First-principles data

Ge in Si(001) at +2.7% strain under Sb at Δμ = −0.48 eV
functional: r2SCAN
γ: 0.767 J m-2
surface-clearing potential: -1.13 eV
phase-boundary distance: 0.61 eV